HSEsol run on TiAl2 (space group P63/mmc), (10-10) facet, film 4.4 angstroms in thickness finished: work function Φ = 4.14 eV
DFT (PBEsol) run on CuAuO2 (space group P63/mmc), (10-10) facet, film 12.9 angstroms in thickness finished: DOS near EF (about ±0.2 eV) = 0.675 states/eV per atom, maximum spin magnetic moment on a single atom = 0.000 Bohr magnetons
DFT-LDA run on Ca2RhPt3 (space group R-3m) finished: DOS near EF (about ±0.4 eV) = 0.538 states/eV per atom
PBEsol+DMFT run on hcp nickel finished: largest lasting magnetic moment of any d shell in the paramagnetic regime = 0.333 Bohr magnetons, highest instantaneous on-site magnetic moment of the d electrons = 1.042 Bohr magnetons
r2SCAN meta-GGA run on Fe8N (space group I4/mmm) (remark: doubtful: it includes the strain energy of another functional's geometry) finished: enthalpy of formation = -0.04 eV/atom; vs experimental value: Fe8N (phase not stated): formation enthalpy = -11.286 kJ/mol, or -0.012997 eV/atom (298 K)
r2SCAN meta-GGA run on Ta2Se (space group P4/nmm), W substituting for Ta (14-fold site), 1 in 16 finished: DOS near EF (about ±0.4 eV) = 0.565 states/eV per atom
DFT (PBEsol) run on Cd4SnGe3As8 (space group I-4m2) finished: mean atomic volume = 25.9 Å³/atom
HSE06 hybrid DFT run on Pt3In7 (space group Im-3m), Li replacing In (Li_In) (4-fold site), 1 out of 28 finished: DOS near EF (about ±0.4 eV) = 0.229 states/eV per atom
HSE06 hybrid DFT run on Hf4CN3 (space group P-3m1), (10-10) facet, film 10.9 angstroms in thickness finished: calculated band-gap energy = 0.00 eV
HSE03 run on Ta2MoSi2 (space group P4/mbm), (100) surface, 9.8 Å film (remark: doubtful: it includes the strain energy of another functional's geometry) finished: specific surface energy = 2.58 J m⁻²
HSE06 hybrid DFT run on Ba2SrMg (space group P4mm), (110) facet, film 9.0 angstroms in thickness finished: calculated band-gap energy = 0.00 eV
r2SCAN meta-GGA run on FeCo5Ga4 (space group P4/mmm) (remark: doubtful) finished: wavenumber of the lowest-lying optical phonon at the Brillouin zone centre (negative if imaginary) = 83.27 cm-1